When the initial uptake of HfCl4 with no inhibitor on clean NiAl(110) vs. a-SiO2 with 4.1 OH/nm² (precursor supplied at 10 Pa) is calculated with transition-state theory on r²SCAN+rVV10 (no better than guessing on published processes) (remark: this method missed its lab check on sticking probabilities; first steps on ideal surfaces, not a film's selectivity; one patch of a glass that a learned potential made; the slab has a lower form; this approach missed its lab check on selectivity; uptake on NiAl(110) may be too high), the log10 of the uptake rate on NiAl(110) over that on SiO2 at 150 °C is 0.0.